Calculations on an In atom (neighbours O at 2.01, 2.06, 2.07 and 2.10 Å; nearest metal Zn at 3.25 Å; 4.76 Å from the defect) at an O vacancy (charge +1; the missing O was bonded to 2 In and 1 Ga; nearest metals Ga at 1.7 Å, In at 2.3 Å, In at 2.3 Å, Ga at 3.3 Å and Zn at 3.3 Å) in low-density amorphous InGaZnO4 (4.75 g/cm³) with HSE06 on r2SCAN geometries (remark: a learned potential made the glass; this form is never the stable one in HSE06) yield a l = 0 component of the spin population in the atom's PAW augmentation sphere of 0.007 electrons, a p-orbital spin population in the atom's PAW sphere of 0.004 electrons and a d spin density integrated over the atom's PAW sphere of 0.001 electrons.